Computed values

According to r2SCAN+rVV10, MnAu2(CN)8·8H2O in P-1 has a ⟨V_Bader⟩(Mn) of 9.9 Å³, a ⟨V_Bader⟩(Au) of 20.1 Å³, a ⟨V_Bader⟩(C) of 11.6 Å³, a ⟨V_Bader⟩(O) of 18.8 Å³, a ⟨V_Bader⟩(N) of 22.1 Å³ and a ⟨V_Bader⟩(H) of 1.8 Å³.
According to r2SCAN+rVV10, MnONH in R3m, no. 160 has an effective mass of holes in the a–b plane of 4.0 m_e and a m*h,∥c of 37 m_e.
At the r2SCAN+rVV10 level, C12H36AgBiI12N4 in P-1 shows a second-order elastic constant C44 of 11.9 GPa, a second-order elastic constant C55 of 5.1 GPa, a second-order elastic constant C66 of 7.2 GPa, a second-order elastic constant C14 of 0.1 GPa, a second-order elastic constant C15 of 0.5 GPa and a second-order elastic constant C16 of -0.2 GPa.
At the r²SCAN level, Ga5RuSc6 in Cmmm, no. 65 shows a PDOS(EF) of scandium 3d orbitals per eV per atom of Sc of 0.48, a PDOS(EF) of ruthenium 4d orbitals per eV per atom of Ru of 0.31, a PDOS(EF) of gallium 4s orbitals per eV per atom of Ga of 0.022 and a PDOS(EF) of gallium 4p orbitals per eV per atom of Ga of 0.13.
According to r²SCAN, genthelvite (Be3Zn4Si3O12S) has a ⟨V_Bader⟩(Zn) of 11.4 Å³, a ⟨V_Bader⟩(Be) of 1.3 Å³, a ⟨V_Bader⟩(Si) of 2.8 Å³, a ⟨V_Bader⟩(O) of 14.9 Å³ and a ⟨V_Bader⟩(S) of 29.4 Å³.
At the r²SCAN level, Pd5ScSe in P4/mmm, no. 123 shows a shear modulus G of 47.6 GPa, an E of 129 GPa, a lateral contraction ratio ν of 0.35, a density of 9.47 g/cc, a bulk modulus of 142 GPa and a universal anisotropy index (5G_V/GR + KV/KR − 6) of 0.51.
According to r²SCAN, PtYbGe2 in Immm, no. 71 has an electronic density of states at the Fermi level N(EF) of 0.53 per eV per atom.
At the r²SCAN level, Pt2TbGe2 in P4/nmm, no. 129 shows a worst-axis resistivity scaling figure of merit ρ0 × λ of 25.8 ×10⁻¹⁶ Ω m².